1. O vacancy in the vicinity of the a-InGaZn<sub>4</sub>O<sub>7</sub>/a-HfO<sub>2</sub> interface, a-InGaZn<sub>4</sub>O<sub>7</sub> side, 2.7 Å from interface 1, local coordination 1 Ga + 3 Zn: HSE06 (remark: one site in one model; one charge is only metastable; includes a wider rearrangement of the stack; not converged with the cell's size; a lower structure may be missing; this method missed its lab check; includes rebonding) vertical level above valence band of amorphous InGaZn4O7 (charge +1 to +2) 1.62 eV, relaxation energy after the vertical transition (charge +1 to +2) 1.97 eV, mass-weighted displacement ΔQ between the charge states (+2/+1) 17.3 amu^½ Å
2. interstitial-type H defect near the boundary of non-crystalline Al<sub>2</sub>O<sub>3</sub> on non-crystalline InGaZn<sub>4</sub>O<sub>7</sub>, d = 3.9 Å from interface 1 into a-Al<sub>2</sub>O<sub>3</sub>, bonding: 1 O (q = +1), 2 Al (q = -1): HSE06 (remark: one site in one model; a metastable level; this method missed its lab check; includes rebonding) vertical level above valence band of amorphous InGaZn4O7 (charge -1 to 0) 0.10 eV, relaxation energy after the vertical transition (charge -1 to 0) 1.68 eV, mass-weighted displacement ΔQ between the charge states (0/-1) 5.4 amu^½ Å